Computed values

| crystal | space group | case | method | result |
|---|---|---|---|---|
| SrCaGe$_4$O$_{10}$ | P1 | - | evGW0@r²SCAN | median optical transition energy 12.70 eV |
| Ac2ZnMnO6 | C2/m | neutral F interstitial, 30-atom cell | B3LYP | computed electronic gap between occupied and empty levels 2.200 eV; net magnetic moment of the simulation cell (spin only) 8 μ_B; maximum site-projected spin moment 2.656 μ_B |